First-principles data

Crystal  Symmetry  Case  Method  Strain perpendicular to the (001) plane [%]
Sr2RuNbO6  P4/mmm  +2% (001) biaxial strain  DFT-PBE  -0.856
BaCuCoAs2  I-4m2  -1% (001) biaxial strain  DFT-PBE  1.420
GeHf5N8  I-4  -1% (001) biaxial strain  DFT-PBE  0.417
Fe9PtPd2  P4/mmm  -1% (001) biaxial strain  DFT-PBEsol  1.685
Sr2ZrSnO6  I4/m  +1.5% (001) biaxial strain  DFT-r2SCAN  -0.863
Hf2TiSiO8  I-4m2  -1% (001) biaxial strain  DFT (LDA)  0.687
Ruddlesden-Popper Sr2SnO4  I4/mmm  -2% (001) biaxial strain  DFT-r2SCAN  1.333
Pb4C3Ge  P-4m2  +2% (001) biaxial strain  DFT-r2SCAN  -2.334
HfZrGe2O8  I-4  +1% (001) biaxial strain  DFT-PBE  -0.813
Sr2CuTeO6  I4/m  +0.8% biaxial strain in the (001) plane  DFT-r2SCAN  -1.002
Pb2ZrTiO6  P4mm  +2.4% (001) biaxial strain  DFT-PBEsol  -2.985
rutile-type CoF2  -  -2.4% (001) biaxial strain  DFT-r2SCAN  2.240
CuAu-ordered GaAlN2  P-4m2  +2% (001) biaxial strain  DFT-PBE  -2.187
RuPd2NiGe2  P-4m2  +1% (001) biaxial strain  DFT-PBEsol  -1.076
Sr2TiRuO6  P4/mmm  -2.25% (001) biaxial strain  DFT-PBEsol  1.399
GeSi5N8  I-4  -3% (001) biaxial strain  DFT-PBE  3.280